When the (101) surface plane of Ruddlesden-Popper Ca₂MnO₄ (space group I4₁/acd) (terminated by O over CaO and Mn, from the bulk band edges) is calculated with DFT-HSE06, the electron affinity is 4.0 eV. When Sn on In's site next to a vacancy of Zn in InGaZnO4 (space group P2/m) (an ordered alloy) is calculated with DFT-HSE06 (remark: Sn_In–v_Zn can rearrange into a lower defect), the binding energy for Sn_In• + v_Zn′′ -> (Sn_In-v_Zn)′ (energy cost of separating the pair) is 0.71 eV. We ran DFT-HSE06 on v_O in ordered Ge₀.₇₅Si₀.₂₅O₂ (space group P3₂21) (6c site (0.19, 0.55, 0.92)) (remark: further charges may be stable) and found that its zero-phonon line (ZPL) for hole capture at q = -1 is 5.61 eV, its E_rel (h⁺ capture at q = -1) is 1.34 eV, its mean energy of the phonons coupled to hole capture by a centre of charge -1 is 65 meV, its classical hole capture barrier from the configuration coordinate diagram (initial charge -1) is 3.40 eV, its free-to-bound emission peak (radiative hole capture, initial q = -1) is 4.27 eV and its luminescence band width at room temperature for capture of a hole by the defect with charge -1 is 0.75 eV. We ran r²SCAN+rVV10 with HSE06 band edges on Ge_P in black phosphorus (P) (in the growth environment that most promotes this defect) and found that its midgap formation energy is 0.46 eV. When Cr_Sn in AgCuZnSnTe₄ (space group I4̄) (in the growth environment that most promotes this defect) is calculated with r²SCAN+rVV10 with HSE06 band edges, the defect formation energy at the valence band maximum (q = 0) is 1.22 eV, the defect formation energy at the valence band maximum (q = -1) is 1.64 eV and the defect formation energy at the valence band maximum (q = -2) is 2.52 eV. When the (001) surface plane of ErCo₂B₂ (space group I4/mmm) (terminated by a half-occupied layer of Er over B) is calculated with DFT-r2SCAN, the E_surf is 2.2 J m⁻². We ran r²SCAN with HSE06 band edges on La_Ba in BaLa₂O₄ (space group Fd3̄m) (in the growth environment that most promotes this defect) (remark: further charges may be stable) and found that its defect formation energy at the valence band maximum (q = +1) is -3.54 eV. When the (110) surface plane of thortveitite-type Ca₂As₂O₇ (terminated by 2 O over Ca, from the bulk band edges) is calculated with DFT-r2SCAN, the electron affinity is 2.4 eV. We ran DFT-r2SCAN on the (110) surface plane of V₇Ga (space group I4/mmm) (terminated by 4 V over V₃Ga) and found that its work function is 3.8 eV. When v_O in LaCO (space group C2/m) is calculated with DD-RSH-CAM, the (2+/+) charge transition level above the VBM is 3.67 eV, the (2+/+) charge transition level below the CBM is 1.84 eV, the (+/0) charge transition level above the VBM is 4.39 eV and the (+/0) charge transition level below the CBM is 1.13 eV. When the (001) surface plane of CaHfPt₂ (space group P4/mmm) (terminated by a half-occupied layer of Ca over Pt) is calculated with DFT-r2SCAN, the E_surf is 1.1 J m⁻². When O_P in MgBeSn₂P₄ (space group I4̄) (in the growth environment that most promotes this defect) is calculated with r²SCAN with HSE06 band edges, the defect formation energy at the valence band maximum (q = +1) is 2.48 eV, the defect formation energy at the valence band maximum (q = 0) is 3.00 eV and the defect formation energy at the valence band maximum (q = -1) is 3.88 eV.